Computed values

At the r2SCAN level, Co₂GeMn (#123) shows a C11 of 360 GPa, a C12 of 94.3 GPa, a C13 of 169 GPa, a C33 of 283 GPa, a C44 of 147 GPa and a C66 of 74.8 GPa. According to r²SCAN+rVV10, In4Sb3Se (I-42m) has a C11 of 55.0 GPa, a C12 of 37.2 GPa, a C13 of 35.5 GPa, a C33 of 49.7 GPa, a C44 of 12.0 GPa and a C66 of 9.5 GPa.